Calculated properties

According to HISS, YRh<sub>2</sub>NiB in No. 123 has a DOS within ~0.2 eV of E<sub>F</sub> of 0.052 states/eV per atom, a G<sub>VRH</sub> of 91.06 GPa, an aggregate Young's modulus Y (VRH) of 236.6 GPa, a C11 of 365.5 GPa, a C12 of 134.0 GPa and a C13 of 111.5 GPa. At the MS0 level, Ca2LaAlN in P4/mmm (on the lattice of Ca2LaInN) shows a DOS within ~0.2 eV of E<sub>F</sub> of 0.742 states/eV per atom.